Simulation summary

r2SCAN run on Sc₈Fe₂Zn in Imm2 finished: number of electrons in occupied 3d states per Sc atom = 1.9, DOS-weighted average of E − EF over occupied Sc 3d states = -1.14 eV, number of electrons in occupied 3d states per Fe atom = 6.8, DOS-weighted average of E − EF over occupied Fe 3d states = -2.13 eV, number of electrons in occupied 3d states per Zn atom = 9.9, DOS-weighted average of E − EF over occupied Zn 3d states = -7.18 eV
r2SCAN run on Y₄PtBi in P2₁/m finished: Bader volume averaged over Y sites = 21.2 Å3, Bader volume averaged over Pt sites = 40.4 Å3, Bader volume averaged over Bi sites = 45.5 Å3
r2SCAN run on La2Ag3AuSn4 in P-4m2 finished: ΔEf = -0.50 eV/atom
r2SCAN run on CsLiMnS2 in I-4m2 finished: mean atomic volume = 24.0 Å³/atom
r2SCAN+rVV10 run on LaRh₄Bi₁₂ in Im3̄ finished: mean atomic volume = 27.1 Å³/atom
r2SCAN run on CuV2O6 in P-1 finished: effective mass of holes at 9° to the b-axis = 2.4 m_0, effective mass of holes at 21° to the ab-plane normal = 9.5 m_0, effective mass of holes at 22° to the bc-plane normal = 17 m_0
r2SCAN+rVV10 shifted to the HSE06 gap run on C₁₅H₁₅N₃O₅Zn in P1̄ finished: direct absorption onset at α = 1 μm⁻¹ = 4.06 eV, computed energy difference ΔE (absorption onset minus band gap) = 0.06 eV, direct absorption onset at α = 10 μm⁻¹ = 4.13 eV, direct optical absorption coefficient α at λ = 589 nm = 0.00 per μm, ideal solar cell efficiency for a 0.5 μm thick absorber with direct absorption only = 0.0 %
r2SCAN run on BaMg2Ag2 in I4/mmm finished: bare conduction-electron plasma energy Ep = 4.66 eV, lowest principal unscreened plasma frequency = 3.77 eV, lowest plasmon energy = 7.95 eV, LSPR quality factor −ε′/ε″ (λ = 633 nm) = 1.2, fraction of incident sunlight absorbed by an opaque specimen = 26 %, daylight transmittance of a 10 nm film = 39 %
r2SCAN run on TaW₂Mo in Immm finished: EFG Vzz (Mo) = 2.46 ×10²¹ V/m², ηQ(Mo) = 0.16, magnitude of the Mo quadrupole coupling constant = 1.31 MHz, highest ν_NQR(Mo) = 0.391 MHz
HSE06 run on Cs2Tl2PtO6 in C2/m finished: computed direct gap Eg^dir = 2.64 eV, computed E_gap with SO coupling = 2.32 eV, computed SOC-corrected minimum direct gap = 2.61 eV
r2SCAN+rVV10 run on Tl₂CuGeCl₅ in Cmc2₁ finished: number of electrons in occupied 6s states per Tl atom = 1.9, DOS-weighted average of E − E_VBM over occupied Tl 6s states = -4.68 eV, number of electrons in occupied 6p states per Tl atom = 0.8, number of electrons in occupied 3d states per Cu atom = 9.8, DOS-weighted average of E − E_VBM over occupied Cu 3d states = -0.99 eV, number of electrons in occupied 4s states per Ge atom = 1.9
r2SCAN run on HfNiPd in Amm2 finished: number of electrons in occupied 5d states per Hf atom = 3.0, DOS-weighted average of E − EF over occupied Hf 5d states = -2.93 eV, number of electrons in occupied 3d states per Ni atom = 8.9, DOS-weighted average of E − EF over occupied Ni 3d states = -1.81 eV, number of electrons in occupied 4d states per Pd atom = 9.2, DOS-weighted average of E − EF over occupied Pd 4d states = -3.99 eV